Y2RuPt3Ga4 (#115), neutral ruthenium vacancy (VRu), vs. pure elements, 40 atoms/cell; r2SCAN+SOC (remark: doubtful: it includes the strain energy of another functional's geometry); formation energy E_f: 0.39 eV
RuCo2Cu (#160); DFT (PBEsol); near-Fermi-level density of states (DOS, window half-width ≈ 0.4 eV): 1.187 states/eV per atom; spin polarisation in the vicinity of the Fermi level: -25.26 %; highest spin moment of any atom: 1.661 Bohr magnetons
CaMgYZn, (110)-oriented slab, thickness ≈ 10 Å, Ba substituted for the outermost Ca; DFT (PBEsol); computed electronic band gap: 0.00 eV
CaBi2O4 (Fdd2), (010) surface, 8.9 Å film; HSE12s; computed min. direct gap: 3.447 eV
CsCl-type RhAl; DFT (PBEsol); near-Fermi-level density of states (DOS, window half-width ≈ 0.4 eV): 0.321 states/eV per atom; GH: 107.5 GPa; VRH Young's modulus: 276.1 GPa; elastic stiffness constant C11: 336.7 GPa; elastic stiffness constant C12: 151.2 GPa; elastic stiffness constant C44: 118.7 GPa
ScIrCoIn (F-43m); DFT (PBEsol); unit-cell edge length a: 6.274 Å
SrPtPdO6 (#149), (11-20) slab, film 5.2 angstroms in thickness; HSE06 hybrid DFT (remark: doubtful: this k-mesh is coarse for a metal); ionization energy: 7.35 eV
TiAl12 (#204); PET-OMat-S (machine-learned potential); GH: 31.43 GPa; VRH Young's modulus: 82.90 GPa; elastic stiffness constant C11: 125.1 GPa; elastic stiffness constant C12: 51.90 GPa; elastic stiffness constant C44: 28.40 GPa; νH: 0.319
PrCd2, (10-10) film, about 9 Å thick; PBEsol+U+SOC; near-Fermi-level density of states (DOS, window half-width ≈ 0.2 eV): 1.129 states/eV per atom; highest spin moment of any atom: 2.050 Bohr magnetons; highest atom-resolved orbital moment mL in absolute value: 0.964 Bohr magnetons
stannite Cu2HgSnTe4; SevenNet-l3i5 (machine-learned potential); E_form: -0.17 eV atom⁻¹
TiGe2 (#180); r2SCAN meta-GGA; volumetric mass density: 6.773 g/cm³; mean nearest-neighbour (NN) spacing: 2.669 Å; unit-cell edge length a: 4.916 Å; c-axis lattice parameter: 6.788 Å; average distance from Ge to its 10 nearest neighbors: 2.771 Å [experiment: TiGe2 (TiSi2 type, Fddd): density = 6.69 g/cm³ (X-ray)]
HfVSe4 (#11); r2SCAN+D3(BJ); atomic volume: 22.8 Å3/atom
W3MoCrN5 (#156), zirconium substitutional on tungsten (ZrW) (site 2 of 3), 1 out of 12; DFT-LDA; near-Fermi-level density of states (DOS, window half-width ≈ 0.4 eV): 0.602 states/eV per atom
SrIrCoO6 (#149), neutral hydrogen at an interstitial site (H_i), supercell of 27 atoms; r2SCAN meta-GGA; maximum atomic displacement in the host lattice: 0.218 Å
Nb5Si3 (#69), iron substitutional on silicon (FeSi) (site 1 of 3), 1 out of 12; r2SCAN meta-GGA; near-Fermi-level density of states (DOS, window half-width ≈ 0.4 eV): 0.410 states/eV per atom; spin polarisation in the vicinity of the Fermi level: -11.44 %; total spin magnetic moment of the cell: 3.201 Bohr magnetons; highest spin moment of any atom: 2.916 Bohr magnetons
ZrGe (#62), (110) slab, film 5.1 angstroms in thickness; DFT (PBEsol); surface energy σ: 1.65 J m-2
In6GaAs2Sb5 (#160); GAM; E_form: -0.06 eV atom⁻¹
Li2MgRuO4 (#10), neutral lithium antisite on the ruthenium site (LiRu), supercell of 32 atoms; DFT (PBEsol) (remark: doubtful: the cell isn't fully relaxed); near-Fermi-level density of states (DOS, window half-width ≈ 0.4 eV): 0.213 states/eV per atom; spin polarisation in the vicinity of the Fermi level: 26.01 %; total spin magnetic moment of the cell: 8.732 Bohr magnetons; highest spin moment of any atom: 1.542 Bohr magnetons
Ba6Sr2Pd (#225), neutral nitrogen at an interstitial site (N_i), supercell of 36 atoms; r2SCAN meta-GGA; maximum atomic displacement in the host lattice: 0.575 Å
BaPdNiZn (#160); SevenNet-0 (machine-learned potential); GH: 19.64 GPa; VRH Young's modulus: 52.09 GPa; elastic stiffness constant C11: 107.5 GPa; elastic stiffness constant C12: 52.44 GPa; elastic stiffness constant C13: 22.88 GPa; elastic stiffness constant C33: 64.36 GPa
Heusler TiCo2Al (#225), vanadium substitutional on cobalt, 1 out of 16; r2SCAN meta-GGA (remark: doubtful); substitutional energy: 0.98 eV
Mg2Cd4Se2S3Te (#8); PBEsol+D3(BJ) (remark: doubtful: it includes the strain energy of another functional's geometry); energy relative to the composition-weighted average of Mg2Cd4Se5Te and Mg2Cd4S5Te in their Cm forms: -2.792 meV atom⁻¹
Y3PAs2 (#71); r2SCAN meta-GGA; near-Fermi-level density of states (DOS, window half-width ≈ 0.4 eV): 0.086 states/eV per atom
LuCoH3 (#63), (100) slab, film 7.1 angstroms in thickness; r2SCAN+rVV10; computed electronic band gap: 0.34 eV